Computed values

We ran harmonic transition-state theory on rev-vdW-DF2 on the loss of one H atom from adsorbed CH₂CHC to the Rh(100) surface, leaving CHCHC* and H* (remark: this method missed its lab check on barriers) and found that its log10(k_f/s⁻¹) at 200 °C is 6.3, its log10(k_f/s⁻¹) at 300 °C is 7.4, its log10(k_f/s⁻¹) at 400 °C is 8.2 and its log10 of the reverse reaction rate per site in s⁻¹ at unit coverages and 300 °C is 7.5.
We ran harmonic transition-state theory on r2SCAN+rVV10//rev-vdW-DF2 on the reaction Ru(dmbd)(CO)3* + O* → Ru(CH3C(CH)C(CH2)CH3)(CO)3* + OH* on Ru(10-15) precovered with 5.9 O per nm² (1.69 nm² cell, dmbd: 2,3-dimethylbutadiene) (remark: the same calculation in rev-vdW-DF2 missed its lab check on clean surfaces' barriers; the layer rearranges into a higher form than its reference, and a lower one may exist; the search may have missed a lower arrangement of the layer; only an estimate, as no saddle converged; may be too fast, as any rise to the separated fragments isn't counted) and found that its log10 of the forward rate constant in s⁻¹ at 200 °C, per site at unit coverages is -4.5, its log10 of the forward rate constant in s⁻¹ at 300 °C, per site at unit coverages is -1.4 and its log10 of the forward rate constant in s⁻¹ at 400 °C, per site at unit coverages is 0.9.
When the loss of one F atom from adsorbed BF₃ to the Ir(100) surface, leaving BF₂* and F* is calculated with harmonic transition-state theory on r2SCAN+rVV10//rev-vdW-DF2 (remark: the same calculation in rev-vdW-DF2 missed its lab check on barriers), the log10(k_f/s⁻¹) at 200 °C is 5.5, the log10(k_f/s⁻¹) at 300 °C is 6.5, the log10(k_f/s⁻¹) at 400 °C is 7.3, the log10 of the reverse reaction rate per site in s⁻¹ at unit coverages and 300 °C is 9.8 and the log10 of the reaction probability per incident gas molecule at 300 °C is -5.5.